compound; system; theory; remark; result
sapphire (Al2O3); oxygen interstitial complexed with an yttrium-on-aluminum substitution (O_i–Y_Al), charge -1, spin 1/2, about C1 symmetry; r2SCAN on HSE06 geometries; this charge is never the stable one; "net spin magnetization summed over all Al sites -0.02 electrons; net spin magnetization summed over all O sites 1.01 electrons; net spin magnetization summed over all Y sites 0.01 electrons"
2H-AlN; antimony-on-nitrogen substitution (SbN), charge +2, spin 1, about Cs symmetry; PBEsol on HSE06 geometries; -; "net spin magnetization summed over all Al sites 0.37 electrons; net spin magnetization summed over all N sites 0.84 electrons; net spin magnetization summed over all Sb sites 0.79 electrons"